Simulation summary

1. HfZrN2O (I4mm): BEEF-vdW C<sub>33</sub> 259.6 GPa, C<sub>44</sub> 19.13 GPa, Poisson's ratio (Voigt–Reuss–Hill average) 0.379, polycrystalline longitudinal elastic wave velocity v<sub>l</sub> 5.911 km/s, transverse acoustic velocity v<sub>T</sub> in polycrystalline form 2.608 km/s, Debye temperature from elastic wave velocities 335.8 K
2. Sc<sub>2</sub>AgGa (No. 123): SG4 C<sub>33</sub> 116.6 GPa, C<sub>44</sub> 63.37 GPa, Poisson's ratio (Voigt–Reuss–Hill average) 0.307, polycrystalline longitudinal elastic wave velocity v<sub>l</sub> 4.933 km/s, transverse acoustic velocity v<sub>T</sub> in polycrystalline form 2.604 km/s, Debye temperature from elastic wave velocities 324.8 K
3. LaAgMgGa<sub>4</sub> (No. 123): hybrid DFT (HSE06) C<sub>33</sub> 146.7 GPa, C<sub>44</sub> 38.36 GPa, Poisson's ratio (Voigt–Reuss–Hill average) 0.248, polycrystalline longitudinal elastic wave velocity v<sub>l</sub> 4.268 km/s, transverse acoustic velocity v<sub>T</sub> in polycrystalline form 2.471 km/s, Debye temperature from elastic wave velocities 293.9 K
4. NaO<sub>3</sub>At (No. 161): DFT (PBEsol) C<sub>33</sub> 73.88 GPa, C<sub>44</sub> 30.34 GPa, maximum zone-centre vibrational frequency of the computational cell 671.7 cm⁻¹, Poisson's ratio (Voigt–Reuss–Hill average) 0.267, polycrystalline longitudinal elastic wave velocity v<sub>l</sub> 3.922 km/s, transverse acoustic velocity v<sub>T</sub> in polycrystalline form 2.211 km/s
5. MgRh<sub>3</sub>B (No. 194): DFT (PBEsol) C<sub>33</sub> 245.4 GPa, C<sub>44</sub> 50.78 GPa, Poisson's ratio (Voigt–Reuss–Hill average) 0.342, polycrystalline longitudinal elastic wave velocity v<sub>l</sub> 5.603 km/s, transverse acoustic velocity v<sub>T</sub> in polycrystalline form 2.744 km/s, Debye temperature from elastic wave velocities 389.7 K
6. BaIrRhC<sub>2</sub> (No. 119): hybrid DFT (HSE06) C<sub>33</sub> 187.8 GPa, C<sub>44</sub> 19.15 GPa, Poisson's ratio (Voigt–Reuss–Hill average) 0.312, polycrystalline longitudinal elastic wave velocity v<sub>l</sub> 4.704 km/s, transverse acoustic velocity v<sub>T</sub> in polycrystalline form 2.458 km/s, Debye temperature from elastic wave velocities 325.3 K
7. TiV<sub>2</sub>Ir (No. 131): DFT (PBEsol) C<sub>33</sub> 372.6 GPa, C<sub>44</sub> 91.21 GPa, Poisson's ratio (Voigt–Reuss–Hill average) 0.305, polycrystalline longitudinal elastic wave velocity v<sub>l</sub> 6.002 km/s, transverse acoustic velocity v<sub>T</sub> in polycrystalline form 3.182 km/s, Debye temperature from elastic wave velocities 441.2 K
8. Ba<sub>2</sub>SrCd<sub>2</sub> (No. 164): hybrid DFT (HSE06) C<sub>33</sub> 20.82 GPa, C<sub>44</sub> 10.29 GPa, Poisson's ratio (Voigt–Reuss–Hill average) 0.254, polycrystalline longitudinal elastic wave velocity v<sub>l</sub> 2.400 km/s, transverse acoustic velocity v<sub>T</sub> in polycrystalline form 1.379 km/s, Debye temperature from elastic wave velocities 129.0 K
9. TiRu6P4 (P-6m2): DFT (PBEsol) C<sub>33</sub> 388.5 GPa, C<sub>44</sub> 85.66 GPa, Poisson's ratio (Voigt–Reuss–Hill average) 0.347, polycrystalline longitudinal elastic wave velocity v<sub>l</sub> 6.683 km/s, transverse acoustic velocity v<sub>T</sub> in polycrystalline form 3.233 km/s, Debye temperature from elastic wave velocities 457.1 K
10. Ta2WNb2C5 (P3m1): DFT (PBEsol) C<sub>33</sub> 795.0 GPa, C<sub>44</sub> 96.89 GPa, Poisson's ratio (Voigt–Reuss–Hill average) 0.293, polycrystalline longitudinal elastic wave velocity v<sub>l</sub> 6.624 km/s, transverse acoustic velocity v<sub>T</sub> in polycrystalline form 3.581 km/s, Debye temperature from elastic wave velocities 533.6 K
11. B<sub>3</sub>GaP<sub>4</sub> (No. 156): DFT (PBEsol) C<sub>33</sub> 380.0 GPa, C<sub>44</sub> 88.97 GPa, Poisson's ratio (Voigt–Reuss–Hill average) 0.209, Vickers hardness H<sub>V</sub> from an empirical formula 14.47 GPa, polycrystalline longitudinal elastic wave velocity v<sub>l</sub> 8.611 km/s, transverse acoustic velocity v<sub>T</sub> in polycrystalline form 5.225 km/s
12. Sr<sub>2</sub>PtSe (No. 123): DFT (PBEsol) C<sub>33</sub> 109.1 GPa, C<sub>44</sub> 16.50 GPa, Poisson's ratio (Voigt–Reuss–Hill average) 0.274, polycrystalline longitudinal elastic wave velocity v<sub>l</sub> 3.526 km/s, transverse acoustic velocity v<sub>T</sub> in polycrystalline form 1.968 km/s, Debye temperature from elastic wave velocities 213.1 K
13. Ag<sub>2</sub>CuAl<sub>6</sub> (No. 164): DFT (PBEsol) C<sub>33</sub> 168.6 GPa, C<sub>44</sub> 43.93 GPa, Poisson's ratio (Voigt–Reuss–Hill average) 0.307, polycrystalline longitudinal elastic wave velocity v<sub>l</sub> 5.735 km/s, transverse acoustic velocity v<sub>T</sub> in polycrystalline form 3.025 km/s, Debye temperature from elastic wave velocities 388.8 K
14. LaAuGa<sub>2</sub>Al<sub>4</sub> (No. 123): DFT (PBEsol) C<sub>33</sub> 145.7 GPa, C<sub>44</sub> 61.99 GPa, Poisson's ratio (Voigt–Reuss–Hill average) 0.297, polycrystalline longitudinal elastic wave velocity v<sub>l</sub> 4.807 km/s, transverse acoustic velocity v<sub>T</sub> in polycrystalline form 2.584 km/s, Debye temperature from elastic wave velocities 321.2 K
15. PtAu<sub>2</sub>Cu<sub>9</sub> (No. 164): DFT (PBEsol) C<sub>33</sub> 308.8 GPa, C<sub>44</sub> 60.00 GPa, Poisson's ratio (Voigt–Reuss–Hill average) 0.333, polycrystalline longitudinal elastic wave velocity v<sub>l</sub> 4.622 km/s, transverse acoustic velocity v<sub>T</sub> in polycrystalline form 2.313 km/s, Debye temperature from elastic wave velocities 331.7 K
16. Pt<sub>2</sub>ZnGa<sub>2</sub> (No. 164): hybrid DFT (HSE06) C<sub>33</sub> 268.1 GPa, C<sub>44</sub> 47.71 GPa, Poisson's ratio (Voigt–Reuss–Hill average) 0.349, polycrystalline longitudinal elastic wave velocity v<sub>l</sub> 4.221 km/s, transverse acoustic velocity v<sub>T</sub> in polycrystalline form 2.035 km/s, Debye temperature from elastic wave velocities 268.6 K
17. SnGe4C (P3m1): DFT (PBEsol) C<sub>33</sub> 161.8 GPa, C<sub>44</sub> 36.40 GPa, Poisson's ratio (Voigt–Reuss–Hill average) 0.283, Vickers hardness H<sub>V</sub> from an empirical formula 5.361 GPa, polycrystalline longitudinal elastic wave velocity v<sub>l</sub> 4.583 km/s, transverse acoustic velocity v<sub>T</sub> in polycrystalline form 2.522 km/s
18. Co<sub>3</sub>ZnAl<sub>2</sub> (No. 123): HSE12 C<sub>33</sub> 327.7 GPa, C<sub>44</sub> 156.5 GPa, Poisson's ratio (Voigt–Reuss–Hill average) 0.215, polycrystalline longitudinal elastic wave velocity v<sub>l</sub> 7.153 km/s, transverse acoustic velocity v<sub>T</sub> in polycrystalline form 4.309 km/s, Debye temperature from elastic wave velocities 634.8 K
19. RhAl<sub>3</sub> (No. 194): hybrid DFT (HSE06) C<sub>33</sub> 327.2 GPa, C<sub>44</sub> 57.72 GPa, Poisson's ratio (Voigt–Reuss–Hill average) 0.311, polycrystalline longitudinal elastic wave velocity v<sub>l</sub> 6.832 km/s, transverse acoustic velocity v<sub>T</sub> in polycrystalline form 3.581 km/s, Debye temperature from elastic wave velocities 482.6 K
20. BaRh<sub>2</sub>AsP (No. 107): DFT (PBEsol) C<sub>33</sub> 108.9 GPa, C<sub>44</sub> 39.48 GPa, orientationally averaged unscreened plasma frequency 4.138 eV, basal-plane Drude plasma energy ħω_p 4.167 eV, c-axis Drude plasma frequency 4.079 eV, ρ × λ (directional average) 14.43 10⁻¹⁶ Ω m²
21. TiMoSi2C4 (P3m1): DFT (PBEsol) C<sub>33</sub> 356.0 GPa, C<sub>44</sub> 56.63 GPa, Poisson's ratio (Voigt–Reuss–Hill average) 0.324, polycrystalline longitudinal elastic wave velocity v<sub>l</sub> 8.389 km/s, transverse acoustic velocity v<sub>T</sub> in polycrystalline form 4.277 km/s, Debye temperature from elastic wave velocities 631.1 K
22. ordered Rb<sub>0.8</sub>Cs<sub>0.2</sub>H (No. 166): optB88-vdW C<sub>33</sub> 25.17 GPa, C<sub>44</sub> 9.82 GPa, Poisson's ratio (Voigt–Reuss–Hill average) 0.284, polycrystalline longitudinal elastic wave velocity v<sub>l</sub> 2.991 km/s, transverse acoustic velocity v<sub>T</sub> in polycrystalline form 1.643 km/s, Debye temperature from elastic wave velocities 184.4 K
23. NbW<sub>3</sub> (No. 131): DFT (PBEsol) C<sub>33</sub> 508.4 GPa, C<sub>44</sub> 70.21 GPa, Poisson's ratio (Voigt–Reuss–Hill average) 0.334, polycrystalline longitudinal elastic wave velocity v<sub>l</sub> 5.076 km/s, transverse acoustic velocity v<sub>T</sub> in polycrystalline form 2.534 km/s, Debye temperature from elastic wave velocities 333.6 K
24. Ti4AlGe (I422): hybrid DFT (HSE06) C<sub>33</sub> 298.1 GPa, C<sub>44</sub> 109.5 GPa, Poisson's ratio (Voigt–Reuss–Hill average) 0.236, polycrystalline longitudinal elastic wave velocity v<sub>l</sub> 7.140 km/s, transverse acoustic velocity v<sub>T</sub> in polycrystalline form 4.199 km/s, Debye temperature from elastic wave velocities 545.7 K
25. ZrPtAl (No. 194): DFT (PBEsol) C<sub>33</sub> 172.0 GPa, C<sub>44</sub> 38.76 GPa, Poisson's ratio (Voigt–Reuss–Hill average) 0.344, polycrystalline longitudinal elastic wave velocity v<sub>l</sub> 4.738 km/s, transverse acoustic velocity v<sub>T</sub> in polycrystalline form 2.312 km/s, Debye temperature from elastic wave velocities 301.7 K
26. CaPtSn2Si (I4mm): DFT (PBEsol) C<sub>33</sub> 120.5 GPa, C<sub>44</sub> 28.13 GPa, Poisson's ratio (Voigt–Reuss–Hill average) 0.359, polycrystalline longitudinal elastic wave velocity v<sub>l</sub> 3.941 km/s, transverse acoustic velocity v<sub>T</sub> in polycrystalline form 1.850 km/s, Debye temperature from elastic wave velocities 220.4 K
27. ScIr<sub>2</sub>Al<sub>3</sub> (No. 191): DFT (PBEsol) C<sub>33</sub> 383.8 GPa, C<sub>44</sub> 87.17 GPa, orientationally averaged unscreened plasma frequency 5.053 eV, basal-plane Drude plasma energy ħω_p 3.891 eV, c-axis Drude plasma frequency 6.806 eV, ρ × λ (directional average) 11.42 10⁻¹⁶ Ω m²
28. Mg<sub>2</sub>Ti<sub>2</sub>Au<sub>2</sub>AgZn (No. 115): DFT (PBEsol) C<sub>33</sub> 138.5 GPa, C<sub>44</sub> 82.49 GPa, Poisson's ratio (Voigt–Reuss–Hill average) 0.328, polycrystalline longitudinal elastic wave velocity v<sub>l</sub> 4.430 km/s, transverse acoustic velocity v<sub>T</sub> in polycrystalline form 2.242 km/s, Debye temperature from elastic wave velocities 293.9 K
29. CaTc<sub>2</sub>O<sub>8</sub> (No. 164): rVV10 C<sub>33</sub> 16.99 GPa, C<sub>44</sub> 22.46 GPa, Poisson's ratio (Voigt–Reuss–Hill average) 0.242
30. W<sub>4</sub>Nb<sub>2</sub>C<sub>3</sub>Si<sub>3</sub> (No. 156): DFT (PBEsol) C<sub>33</sub> 449.3 GPa, C<sub>44</sub> 192.5 GPa, Poisson's ratio (Voigt–Reuss–Hill average) 0.304, polycrystalline longitudinal elastic wave velocity v<sub>l</sub> 6.205 km/s, transverse acoustic velocity v<sub>T</sub> in polycrystalline form 3.290 km/s, Debye temperature from elastic wave velocities 468.7 K
31. Sr2CuGa3 (P-6m2): DFT (PBEsol) C<sub>33</sub> 43.74 GPa, C<sub>44</sub> 27.56 GPa, orientationally averaged unscreened plasma frequency 4.582 eV, basal-plane Drude plasma energy ħω_p 4.793 eV, c-axis Drude plasma frequency 4.129 eV, ρ × λ (directional average) 12.09 10⁻¹⁶ Ω m²
32. Ti<sub>4</sub>S<sub>2</sub>Se<sub>5</sub>Te (No. 156): rVV10 C<sub>33</sub> 42.59 GPa, C<sub>44</sub> 12.30 GPa, Poisson's ratio (Voigt–Reuss–Hill average) 0.252